TiMnFe2Ir2Al2 (P-4m2); PBEsol+DMFT; calculated band gap: 0.0 eV
In3GaTe2S2 (F222); GGA-PBEsol; calculated band gap: 0.0 eV
C4H12Br2CuN20 (P4nc); DFT-LDA; calculated band gap: 0.4 eV
NiAs-type magnesium sulfide (P6_3/mmc); GW (G₀W₀@PBE); calculated band gap: 4.9 eV
Fe3PtNi2 (P3m1); HSE; calculated band gap: 0.0 eV
SrSbAsO6 (P-31m); AM05; calculated band gap: 3.0 eV
lanthanum fluoride (P6_3/mmc), uniaxially strained by -1% along [0001]; GW (G₀W₀@PBEsol); calculated band gap: 10.7 eV [measured: unstrained LaF3 (P-3c1): band gap 9.7 eV]
Ge3SeTe2 (Immm); r²SCAN; calculated band gap: 0.2 eV